Computed values

| Crystal | Symmetry | Case | Theory | Result |
|---|---|---|---|---|
| ScGaAl2O6 | R3 | +4.5% biaxial strain in the (0001) plane | CHGNet 0.3.0 (machine-learned potential) | energy relative to the unstrained cell 44.46 meV/atom; mean in-plane stress, positive in tension 16.05 GPa |
| GaAlP2 | Cm | +1% biaxial strain in the (010) plane | MACE-MPA-0 (machine-learned potential) | energy relative to the unstrained cell 2.178 meV/atom; mean in-plane stress, positive in tension 1.682 GPa |
| Zr₂CN | P4/mmm, no. 123 | +3% [001] uniaxial strain, lateral dimensions fixed | MACE-MPA-0 (machine-learned potential) | energy relative to the unstrained cell 16.68 meV/atom; uniaxial stress, positive in tension 13.33 GPa |
| ordered W₀.₅Mo₀.₅O₃ | P4mm, no. 99 | +1.6% uniaxial strain parallel to [100] | DFT (PBE) | energy relative to the unstrained cell 2.336 meV/atom; uniaxial stress, positive in tension 3.238 GPa |
| high quartz (SiO₂) | - | (0001) plane strained biaxially by -1% | PBE+D3(BJ) | energy relative to the unstrained cell 1.015 meV/atom; mean in-plane stress, positive in tension -1.171 GPa |
| AlGaInN₃ | Cm, no. 8 | +2% uniaxial strain parallel to [100] | DFT (PBE) | energy relative to the unstrained cell 3.345 meV/atom; uniaxial stress, positive in tension 4.310 GPa |
| Al₃In₂Y₃N₈ | Cm, no. 8 | (001) plane strained biaxially by -0.8% | DFT (PBEsol) | energy relative to the unstrained cell 1.923 meV/atom; mean in-plane stress, positive in tension -3.085 GPa |
| In₆IrSi₂O₈ | Fm3̄m, no. 225 | (001) plane strained biaxially by -1.2% | SevenNet-0 (machine-learned potential) | energy relative to the unstrained cell 1.396 meV/atom; mean in-plane stress, positive in tension -1.163 GPa |